DFT results

Task: estimate the DFT-r2SCAN result for a Ga atom (bonded to 5 O; 3.90 Å from the defect) at an O vacancy (charge +2; the missing O was bonded to 2 In and 2 Zn; nearest metals In at 2.4 Å, Zn at 2.4 Å, Zn at 2.5 Å, In at 2.7 Å and Ga at 3.4 Å) in amorphous InGaZnO4 with a low mass density of 5.24 g cm⁻³ (remark: not checked against measurements; a learned potential made the glass; without the cell's charged background, about 0.2 eV higher per unit of positive charge; with the core hole its sign may differ).
Answer: initial-state Ga 1s binding-energy shift (relative to its element's mean in the defect-free film) -0.23 eV and initial-state Ga 1s binding-energy shift (relative to the same atom without the defect) 0.15 eV